With r²SCAN on r²SCAN+rVV10 geometries, we obtain for one He atom in non-crystalline SiO$_{2}$ (one amorphous cell, at its Si9O9 ring bottleneck, nearest atom 2.63 Å from the center in the gas-free matrix, minimum penetrant–matrix distance He–O 2.66 Å) (remark: not checked against measurements; a learned potential made the glass) a barrier to permeation (highest point of the easiest path through the glass, relative to the free gas) of 0.05 eV and a barrier to diffusion (highest point of the easiest path through the glass, relative to the lowest site) of 0.05 eV.
Calculations on one N2 molecule in amorphous carbon-doped silicon oxide (SiCOH) with a methyl/Si molar ratio of two thirds (represented by Si$_{27}$C$_{18}$O$_{45}$H$_{54}$) (in the limiting constriction of one cell, whose centre lies 2.03 Å from the nearest atom of the undistorted network, shortest contact 2.57 Å for N···H) with PBE0-D3(BJ) on r²SCAN+rVV10 geometries (remark: not checked against measurements; the glass is a bond-switching model; what the saddle joins is unconfirmed; one of the path's saddles is unconfirmed, so the barrier may be too low; the top is approximate, as no saddle converged) yield a barrier to permeation (highest point of the easiest path through the glass, relative to the free gas) of 0.03 eV and a barrier to diffusion (highest point of the easiest path through the glass, relative to the lowest site) of 0.25 eV.